DFT results

We ran r2SCAN+U on SrBi4Fe4TiO15 (No. 8) and found that its n(Ti 3d) per atom summed over filled states is 2.0, its titanium 3d band centre (filled states only, valence band top at zero) is -3.11 eV, its n(O 2p) per atom summed over filled states is 5.1 and its oxygen 2p band centre (filled states only, valence band top at zero) is -2.46 eV.

When La2Te (No. 63) is calculated with r2SCAN+rVV10, the n(La 5d) per atom summed over filled states is 2.4, the centroid of the occupied La 5d PDOS (EF = 0) is -1.47 eV, the n(La 4f) per atom summed over filled states is 0.1, the centroid of the occupied La 4f PDOS (EF = 0) is -1.51 eV, the n(Te 5s) per atom summed over filled states is 1.5 and the centroid of the occupied Te 5s PDOS (EF = 0) is -11.93 eV.

We ran r2SCAN+rVV10 on SrMgSbBr (R-3m) and found that its n(Sb 5s) per atom summed over filled states is 1.8, its antimony 5s band centre (filled states only, valence band top at zero) is -8.51 eV, its n(Sb 5p) per atom summed over filled states is 5.0, its antimony 5p band centre (filled states only, valence band top at zero) is -1.51 eV, its n(Br 4p) per atom summed over filled states is 5.7 and its bromine 4p band centre (filled states only, valence band top at zero) is -3.62 eV.

When La14ScIn (No. 123) is calculated with DFT-r2SCAN, the n(In 5s) per atom summed over filled states is 1.2, the centroid of the occupied In 5s PDOS (EF = 0) is -5.24 eV, the n(In 5p) per atom summed over filled states is 2.1 and the centroid of the occupied In 5p PDOS (EF = 0) is -1.29 eV.

When C15H12Cl2N2O3 (Cc) is calculated with r2SCAN+rVV10, the n(N 2p) per atom summed over filled states is 3.3, the nitrogen 2p band centre (filled states only, valence band top at zero) is -5.49 eV, the n(Cl 3p) per atom summed over filled states is 5.1 and the chlorine 3p band centre (filled states only, valence band top at zero) is -3.36 eV.

When VCrAlC (P-6m2) is calculated with DFT-r2SCAN, the n(C 2p) per atom summed over filled states is 3.2 and the centroid of the occupied C 2p PDOS (EF = 0) is -4.83 eV.

We ran DFT-r2SCAN on Zr4Co4Ge7 (I4/mmm) and found that its n(Zr 4d) per atom summed over filled states is 3.2, its centroid of the occupied Zr 4d PDOS (EF = 0) is -2.52 eV, its n(Co 3d) per atom summed over filled states is 8.0, its centroid of the occupied Co 3d PDOS (EF = 0) is -1.86 eV, its n(Ge 4s) per atom summed over filled states is 1.4 and its centroid of the occupied Ge 4s PDOS (EF = 0) is -9.28 eV.

When Na4YNp3Se8 (No. 166) is calculated with r2SCAN+rVV10, the n(Y 4d) per atom summed over filled states is 1.7, the n(Np 6d) per atom summed over filled states is 2.0, the n(Np 5f) per atom summed over filled states is 4.2, the neptunium 5f band centre (filled states only, valence band top at zero) is -0.69 eV, the n(Se 4p) per atom summed over filled states is 4.8 and the selenium 4p band centre (filled states only, valence band top at zero) is -2.99 eV.